Computed values

When V2Mo2C3 (space group C2/m) is calculated with r²SCAN, the elastic constant C11 is 487 GPa, the elastic constant C12 is 157 GPa, the elastic constant C13 is 164 GPa, the elastic constant C22 is 474 GPa, the elastic constant C23 is 94.9 GPa and the elastic constant C33 is 526 GPa. When Y3Zr3CuTe2 (space group P-62m) is calculated with r²SCAN, the elastic constant C11 is 143 GPa, the elastic constant C12 is 52.5 GPa, the elastic constant C13 is 50.1 GPa, the elastic constant C33 is 123 GPa and the elastic constant C44 is 64.5 GPa. We ran r²SCAN on ScZrSi (space group P-62m) and found that its elastic constant C11 is 197 GPa, its elastic constant C12 is 71.4 GPa, its elastic constant C13 is 74.3 GPa, its elastic constant C33 is 157 GPa and its elastic constant C44 is 85.4 GPa. We ran r2SCAN+rVV10 on CuAl2Cl8 (space group P21/c) and found that its elastic constant C46 is -1.5 GPa.